| Compound | Symmetry | System | measured | Theory | Calculated electronic band gap [eV] |
|---|---|---|---|---|---|
| Cl3 I3 In2 Pb1 | P1, #1 | - | - | DSH | 2.76 |
| intermetallic NiAu2In4 | R-3m, #166 | on the lattice of PdAu2In4 | - | r²SCAN+rVV10 | 0.00 |
| intermetallic TiZrIn | I4mm, #107 | - | - | PBEsol+SOC | 0.00 |
| rubidium lead zinc fluoride Rb2PbZnF6 | Fm-3m, #225 | - | - | vdW-DF-cx | 4.06 |
| intermetallic ZrNi2Ag3 | P6/mmm, #191 | - | - | HSE03 | 0.00 |
| barium bismuth iodide Ba2BiI | R-3m, #166 | - | - | r²SCAN0 | 2.26 |
| AuSnSb2 | Cmmm | at 1 GPa | - | HSE06 | 0.00 |
| intermetallic CuAl7 | Pmmm, #47 | - | - | GAM | 0.00 |
| scandium selenide Sc2Se3 | Immm, #71 | +1% uniaxial strain along [010], other dimensions held | unstrained Sc2Se3 (Fddd): band gap 2.13 eV | revM06 | 3.06 |
| MgLaPd2Si | I-4m2 | on the lattice of MgLaPd2Ga | - | MS2 | 0.00 |
| Ba2TlTaO6 | Fm-3m | -1.6% uniaxial strain along [001] | - | HSE06 | 4.05 |
| intermetallic Ru3Cu2Al5 | P2/m, #10 | - | - | HSE06 | 0.00 |